* MnTaMoO6 [No. 102]: r²SCAN+U and HSE06 (remark: signs depend on the cell's orientation) piezo coefficient d15 11.0 pC/N, piezo coefficient d31 -2.5 pC/N, piezo coefficient d33 3.4 pC/N